Calculated properties

RbLiHfF6 in P-31c, No. 163
functional: r2SCAN
second-order elastic constant C11: 49.9 GPa
second-order elastic constant C12: 22.4 GPa
second-order elastic constant C13: 17.2 GPa
second-order elastic constant C33: 36.1 GPa
second-order elastic constant C44: 13.5 GPa
second-order elastic constant C15: 6.3 GPa

Fe2CrAl in P4mm, No. 99
functional: r2SCAN
ε″ (interband, 3 eV): 16
ε″ (interband, 5 eV): 8.7

Na3Bi2UTe6 in C2/m
functional: r2SCAN+rVV10
maximum spin moment within an atomic sphere: 2.81 Bohr magnetons

Sn3TeSe2 in Immm, No. 71
functional: r2SCAN+rVV10
average volume per atom: 28 A^3/atom